Simulation summary

| formula | space group | case | method | remark | result |
|---|---|---|---|---|---|
| RbKZn2P2 | P-3m1 | - | PBEsol+D3 | - | m_e* 0.13 m₀ |
| Cs2PuO2Cl4 | C2/m | (001) surface, 5.9 Å film | HSEsol | - | magnetic moment per atom 0.22 Bohr magnetons per atom |
| Ni12PtSb3 | P4/mmm | - | DFT-PBEsol | - | heat of formation -0.14 eV per atom |
| NiRuCaSi2 | I-4m2 | - | MACE-MPA-0 (machine-learned potential) | - | lowest ω_opt(Γ) (< 0 if imaginary) 152.9 cm⁻¹ |
| Al5Ni3PtTi | P1 | neutral V_{Ni} (next to 8 Al and 4 Ni), 30 atoms/cell | r2SCAN+rVV10 | - | electronic density of states near the Fermi level (within about 0.4 eV) 0.456 states/eV per atom |
| Al2IrCr | Fm-3m | - | DFT-PBEsol | - | heat of formation -0.51 eV per atom |
| VAg2AsO6 | P-1 | Ge_{As}, 1-in-4 replacement | r2SCAN+D3(BJ)-ATM | - | net magnetic moment of the simulation cell (spin only) 1 Bohr magnetons; maximum atom-resolved spin moment 0.160 Bohr magnetons |
| Li2MgSiSe4 | I-42m | - | DFT-HSE06 | - | heat of formation -1.10 eV per atom |
| Al8Mo3 | C2/m | Fe_{Mo} (12-fold site), 1-in-9 replacement | DFT-r2SCAN | - | a-axis lattice constant 9.130 Å; unit-cell parameter b 3.628 Å; cell length c 10.04 Å; ⟨d_NN⟩ (dopant site, 12-fold coordination) 2.747 Å; per-atom volume change ΔV/V_0 -0.557 % |
| AlPdSrBa | R3m | neutral Al_{Pd}, 28 atoms/cell | DFT-HSE06 | - | electronic density of states near the Fermi level (within about 0.4 eV) 0.739 states/eV per atom |
| Ta2Ni3Ge | P63/mmc | (10-10) surface, 12.6 Å film | HSE12 | doubtful: it includes the strain energy of another functional's geometry | E_surf 2.63 J m⁻² |
| MoSc3O6 | R-3 | - | DFT-HSE06 | - | a-axis lattice constant 8.889 Å; cell length c 10.46 Å |
| CuNi4La | P-6m2 | neutral La_{i}, 36 atoms/cell | DFT-r2SCAN | - | electronic density of states near the Fermi level (within about 0.4 eV) 0.784 states/eV per atom; spin polarization near the Fermi level -26.56 %; net magnetic moment of the simulation cell (spin only) 3.499 Bohr magnetons; maximum atom-resolved spin moment 0.279 Bohr magnetons |
| Cu4Ag2Pt | R3m | - | DFT-HSE06 | doubtful: it includes the strain energy of another functional's geometry | heat of formation 0.00 eV per atom |
| FeMn2Si | I4/mmm | neutral V_{Si}, 32 atoms/cell | DFT-r2SCAN | - | electronic density of states near the Fermi level (within about 0.4 eV) 0.774 states/eV per atom; spin polarization near the Fermi level -13.33 % |
| Mg4ScSe5 | I4/mmm | (100) surface, 3.8 Å film | DFT-HSE06 | - | electronic density of states near the Fermi level (within about 0.2 eV) 0.373 states/eV per atom |